First-principles data

hexagonal TiP (#194), (11-20) surface, 6.9 Å thin film | LDA | WF 4.61 eV
hexagonal YPdAl (#189), (10-10) surface, 6.2 Å thin film | PBE | WF 2.94 eV
hexagonal HfNi3 (#194), (0001) surface, 6.4 Å thin film | PBE | WF 4.74 eV
rock-salt MnO (Fm-3m), (001) surface, 8.7 Å film | PBEsol (remark: not the ground state) | WF 3.16 eV